DFT results

Crystal & Space group & Method & Energy of formation [eV/atom] \\
\hline
Mg2Pb3GeSn2Te8 & C2/m & hybrid DFT (HSE06) & -0.5 \\
C14H14PtO16 & P-1, no. 2 & vdW-DF & -0.8 \\
Ag2S2Sr & C2/c, no. 15 & hybrid DFT (HSE06) & -1.0 \\
Sn4S3Te & Amm2 & DFT-PBEsol & -0.4 \\